Calculated properties

* LiMgF2 [P4/mmm], at 10 GPa: WC DOS within ~0.2 eV of E_F 0.208 states/eV per atom, mean Fermi speed 4.516 10⁵ m/s